Relaxed structures from a DFT study of interstitial H in amorphous In-Ta oxide (In:Ta = 5:1)

They can include metastable forms and reference structures, such as a clean host or a free molecule. Learned potentials proposed many of the starting structures, and made any amorphous part.

A periodic cell (HIn50O100Ta10, charge -1), relaxed in HSE06:
161
Lattice="12.7856 0 0 0 12.7856 0 0 0 12.7856" pbc="T T T"
O 12.473 6.529 0.125
O 7.687 8.413 0.09
O 10.979 8.641 0.137
Ta 4.052 8.783 0.116
O 7.121 11.983 0.063
In 0.371 8.602 0.313
Ta 10.621 6.525 0.581
O 2.885 10.267 0.617
O 9.061 1.782 0.716
In 9.318 9.642 0.749
O 12.271 1.332 0.838
In 10.947 2.838 0.839
O 5.533 9.779 0.788
O 10.403 4.771 0.944
O 1.618 12.556 0.933
Ta 4.86 5.881 0.959
O 2.844 2.434 1.223
O 10.113 11.608 1.195
In 12.212 12.112 1.284
In 4.785 1.78 1.52
O 3.996 7.497 1.591
O 4.512 12.5 1.685
O 6.685 2.865 1.808
O 9.367 7.46 1.808
O 1.306 4.991 1.902
In 6.346 11.412 1.933
O 6.504 6.084 2.006
In 7.341 7.932 2.227
O 1.005 8.045 2.213
Ta 2.795 11.661 2.283
O 8.01 10.009 2.396
O 4.225 4.819 2.454
O 11.587 6.69 2.56
In 8.461 2.175 2.763
O 10.401 2.83 2.915
In 2.482 3.43 2.983
Ta 0.665 6.291 3.015
O 1.272 10.624 2.974
O 8.062 0.2 3.212
O 3.856 10.308 3.329
In 9.601 11.518 3.258
O 11.754 12.073 3.35
In 5.972 4.224 3.433
O 2.52 0.287 3.481
O 4.485 2.451 3.51
O 0.573 2.587 3.544
In 2.356 8.833 3.708
In 10.155 7.568 3.779
O 2.335 6.721 3.944
O 5.916 11.522 3.939
O 10.444 9.643 4.077
O 8.074 7.324 4.198
In 0.455 0.674 4.289
O 7.615 3.372 4.274
In 11.621 3.37 4.452
O 12.737 5.363 4.542
In 12.438 10.325 4.565
O 5.639 5.965 4.834
O 2.596 3.988 4.974
In 3.876 1.202 5.056
O 0.704 8.612 5.177
O 6.045 8.807 5.247
Ta 4.877 10.506 5.207
In 7.292 12.784 5.225
O 9.11 11.684 5.332
In 3.584 5.745 5.368
O 11.612 1.422 5.472
O 3.534 9.034 5.51
O 0.744 11.782 5.511
Ta 6.845 7.213 5.739
O 10.88 7.331 5.679
O 5.809 1.252 5.782
O 1.915 1.174 5.947
O 3.637 11.82 5.853
O 10.234 4.056 5.977
In 8.223 3.344 6.204
In 0.068 6.748 6.202
In 9.434 9.806 6.183
O 6.312 11.227 6.306
In 10.465 0.114 6.518
O 8.657 1.309 6.569
In 1.505 3.158 6.562
O 7.802 5.445 6.557
O 11.266 10.755 6.597
O 2.103 6.433 6.746
O 8.509 8.026 6.716
O 3.778 2.537 6.925
H 4.08 3.507 6.913
In 9.811 6.023 6.858
Ta 1.838 12.277 7.046
O 4.423 4.943 7.146
In 2.308 8.55 7.062
In 11.643 3.43 7.586
O 6.099 7.169 7.6
O 1.637 10.446 7.585
O 11.861 5.62 7.679
In 5.463 1.706 7.794
O 7.009 3.139 7.96
O 0.374 8.097 8.079
O 8.556 10.332 8.088
O 0.488 0.145 8.156
O 4.895 9.961 8.238
In 12.368 10.038 8.2
In 6.261 5.102 8.29
In 6.706 11.122 8.305
O 3.272 12.72 8.373
O 6.805 0.375 8.646
O 10.404 0.555 8.569
O 1.834 3.756 8.57
In 2.974 5.498 8.635
O 9.66 3.537 8.756
O 3.221 7.685 8.834
In 8.529 1.614 8.884
O 9.663 6.528 8.904
In 8.718 8.409 8.88
In 5.215 8.151 9.237
O 10.728 8.918 9.234
In 11.82 6.997 9.417
O 12.185 2.387 9.452
In 3.878 10.966 9.724
Ta 11.955 0.481 9.833
O 4.815 2.04 9.781
O 4.74 5.271 9.807
O 12.033 11.3 9.788
In 2.799 1.269 9.894
O 7.63 5.39 9.958
Ta 9.523 4.838 10.195
O 7.097 8.357 10.197
In 0.551 3.925 10.252
O 11.436 5.128 10.336
In 1.867 8.14 10.337
O 2.018 10.241 10.285
O 6.059 11.278 10.347
O 1.497 5.899 10.357
In 5.893 0.505 10.948
O 0.923 0.563 10.945
O 7.896 1.29 10.95
O 12.674 8.354 10.88
O 4.413 9.17 11.034
O 2.481 2.87 11.118
In 11.162 9.916 11.095
O 3.659 12.52 11.147
In 4.486 3.736 11.215
O 10.841 0.438 11.293
O 9.13 3.695 11.565
O 9.174 10.584 11.59
In 7.249 6.628 11.656
O 9.454 6.416 11.787
In 6.889 10.031 11.763
In 1.785 11.522 11.873
O 5.488 2.083 12.327
O 0.25 3.721 12.335
O 5.315 7.233 12.339
In 9.048 12.753 12.308
O 6.205 4.794 12.437
O 2.263 7.818 12.374
In 1.49 5.507 12.545
In 7.456 2.972 12.563
O 3.511 5.042 12.631
O 12.718 10.653 12.622
In 1.309 1.924 12.767

A periodic cell (In50O100Ta10), relaxed in r2SCAN:
160
Lattice="12.7856 0 0 0 12.7856 0 0 0 12.7856" pbc="T T T"
O 7.673 8.436 0.116
O 10.963 8.65 0.149
O 7.119 12.011 0.093
O 12.439 6.514 0.154
Ta 4.049 8.806 0.162
In 0.357 8.616 0.33
Ta 10.594 6.529 0.622
O 9.03 1.748 0.671
In 10.886 2.859 0.668
O 2.846 10.262 0.676
O 12.242 1.363 0.832
In 9.302 9.655 0.805
O 5.516 9.817 0.842
Ta 4.845 5.89 0.929
O 10.327 4.784 1.039
O 1.608 12.584 1.021
O 2.837 2.452 1.13
O 10.131 11.599 1.245
In 4.794 1.795 1.367
In 12.207 12.167 1.366
O 3.991 7.499 1.622
O 4.489 12.518 1.645
O 6.689 2.842 1.716
O 9.373 7.539 1.843
O 1.312 4.977 1.863
O 6.516 6.08 1.96
In 6.359 11.502 2.008
O 0.97 8.055 2.237
In 7.315 7.945 2.269
Ta 2.793 11.701 2.31
O 4.226 4.806 2.404
O 7.951 10.042 2.484
O 11.572 6.649 2.603
In 8.459 2.149 2.701
O 10.446 2.672 2.844
In 2.514 3.39 2.937
Ta 0.677 6.273 2.997
O 1.307 10.649 3.058
O 8.052 0.162 3.213
O 3.928 10.308 3.337
In 9.64 11.523 3.304
O 4.544 2.429 3.384
In 5.999 4.221 3.355
O 0.541 2.649 3.48
O 11.761 12.203 3.478
O 2.589 0.312 3.583
In 2.376 8.824 3.692
In 10.19 7.594 3.821
O 2.335 6.713 3.911
O 5.687 11.926 4.01
O 7.784 3.58 4.1
O 10.509 9.669 4.121
O 8.114 7.272 4.216
In 11.56 3.507 4.312
In 0.47 0.848 4.409
O 12.755 5.353 4.562
In 4.381 0.858 4.719
In 12.521 10.408 4.661
O 5.657 5.965 4.814
O 2.709 4.058 4.857
O 0.76 8.645 5.22
O 6.135 8.863 5.153
Ta 4.867 10.47 5.197
In 7.422 0.029 5.302
In 3.643 5.821 5.345
O 9.204 11.701 5.385
O 3.62 8.931 5.478
O 6.185 1.629 5.621
O 0.783 11.936 5.566
Ta 6.86 7.228 5.731
O 11.618 1.824 5.848
O 10.894 7.407 5.769
O 10.185 4.099 5.902
O 3.595 11.678 5.9
In 8.112 3.31 6.089
O 1.426 1.441 6.213
In 0.105 6.742 6.231
In 9.548 9.777 6.239
O 6.325 11.276 6.263
In 10.577 0.129 6.551
O 8.768 1.345 6.596
O 7.768 5.43 6.565
O 11.353 10.807 6.644
O 3.748 1.393 6.688
In 2.58 3.127 6.651
O 2.186 6.508 6.712
O 8.466 8.025 6.756
In 9.804 6 6.851
In 2.32 8.664 7.045
Ta 1.976 12.528 7.043
O 4.272 4.587 7.134
In 11.445 3.286 7.519
O 5.939 7.098 7.509
O 1.665 10.553 7.541
O 11.903 5.429 7.599
In 5.499 1.738 7.676
O 7.032 3.138 7.959
O 0.377 8.086 8.08
O 8.591 10.358 8.092
In 6.234 5.065 8.239
O 4.925 9.891 8.236
O 0.557 0.072 8.306
O 1.674 3.901 8.318
In 12.518 10.138 8.271
In 6.695 11.08 8.286
O 6.779 0.367 8.587
O 10.428 0.555 8.591
In 2.917 5.585 8.591
O 3.257 12.55 8.566
O 9.64 3.529 8.766
O 3.186 7.746 8.836
In 8.531 1.602 8.855
O 9.709 6.532 8.892
In 8.755 8.431 8.916
O 10.764 8.948 9.222
O 12.229 2.399 9.266
In 5.204 8.063 9.27
In 11.837 7.01 9.401
O 4.755 2.112 9.647
O 4.738 5.441 9.739
Ta 11.993 0.483 9.83
In 3.869 10.899 9.759
O 11.994 11.32 9.88
In 2.811 1.199 9.989
O 7.647 5.351 9.952
In 0.535 3.939 10.138
Ta 9.534 4.836 10.207
O 7.099 8.33 10.196
O 11.445 5.145 10.309
O 1.479 5.904 10.316
O 1.953 10.259 10.312
O 6.064 11.273 10.336
In 1.866 8.156 10.37
In 5.88 0.524 10.849
O 7.883 1.315 10.906
O 12.666 8.347 10.913
O 0.924 0.607 11.024
O 2.434 2.967 10.975
In 4.476 3.809 11.112
O 4.386 9.179 11.062
In 11.139 9.897 11.127
O 10.847 0.54 11.294
O 3.691 12.508 11.257
O 9.282 3.657 11.612
O 9.153 10.598 11.614
In 7.258 6.642 11.663
O 9.449 6.406 11.799
In 6.868 10.064 11.803
In 1.774 11.529 11.932
O 5.464 2.131 12.188
O 0.17 3.73 12.254
O 5.313 7.266 12.343
In 9.055 12.745 12.278
O 6.202 4.804 12.372
O 2.253 7.796 12.407
In 7.471 2.978 12.481
In 1.46 5.503 12.508
O 3.506 5.06 12.57
In 1.249 1.973 12.744
O 12.709 10.685 12.688
